At the r2SCAN+rVV10 level, Rb2K2CdSb2 in R-3m, No. 166 shows an energy separation between the two highest valence bands of 0.00 eV.
According to r2SCAN+rVV10, BaAs2 in P2_1/c, No. 14 has an energy separation between the two highest valence bands of 0.00 eV.
At the r2SCAN+rVV10 level, WSeS in P-6m2 shows an energy separation between the two highest valence bands of 0.49 eV.
At the r²SCAN level, La6Ga11NbO28 in C2, No. 5 shows an energy separation between the two highest valence bands of 0.00 eV.
According to r2SCAN+rVV10, Ba2GeSb2 in P2_1/c, No. 14 has an energy separation between the two highest valence bands of 0.20 eV.
According to r²SCAN, La2CrO6 in C2/c has an energy separation between the two highest valence bands of 0.00 eV.
At the r²SCAN level, Cd2UO5 in C2/c, No. 15 shows an energy separation between the two highest valence bands of 0.07 eV.
At the r2SCAN+rVV10 level, Cs2TbDyS4 in P-3m1 shows an energy separation between the two highest valence bands of 0.00 eV.
According to r²SCAN, BaTiV2O8 in C2/m, No. 12 has an energy separation between the two highest valence bands of 0.13 eV.
At the r²SCAN level, Sr4AlTaO8 in Cmmm, No. 65 shows an energy separation between the two highest valence bands of 0.06 eV.
According to r2SCAN+rVV10, AgInGeSe4 in I-4, No. 82 has an energy separation between the two highest valence bands of 0.00 eV.
At the r²SCAN level, Cs3PbZn2F9 in P-3m1 shows an energy separation between the two highest valence bands of 1.29 eV.